We ran LDA on a Ge5STe4(010) slab (space group Cm) (8.2 Å slab) and found that its electron affinity is 4.21 eV. We ran r2SCAN+D3(BJ) on an AlGa2P2Sb(100) slab (space group I-4m2) (6.1 Å slab) and found that its electron affinity is 4.89 eV. We ran vdW-DF-C09 on the (001) surface of SrZnO2 (space group Pnma) (11.3 Å film) and found that its electron affinity is 3.11 eV. When a free-standing 2D crystal of Ga2SeS (space group R3m) (1 ML) is calculated with LDA (remark: doubtful), the electron affinity is 3.67 eV.